{"compound": "ZnNiFeGaO5", "space_group": "P3m1", "method": "hybrid DFT (HSE06)", "net magnetization [μB per atom]": 0.0}